Calculated properties

We ran DFT-r2SCAN on cubic GaPd (Pm$\bar{3}$m) and found that its compression modulus is 154 GPa. When tetragonal ordered ReSTe$_{0.5}$Se$_{0.5}$ (P$\bar{4}$m2) (2/2 superlattice) is calculated with PET-MAD-S 1.6 (machine-learned potential), the compression modulus is 87 GPa. We ran SevenNet-0 (machine-learned potential) on tetragonal GaYSi$_{2}$ (P4/mmm) (remark: doubtful: it relaxed to a cell whose proportions differ from the given one's by over 8%) and found that its compression modulus is 91 GPa. When Zr8FeNiCo2 (P422) (1 + 1 superlattice) is calculated with MACE-MPA-0 (machine-learned potential), the compression modulus is 119 GPa.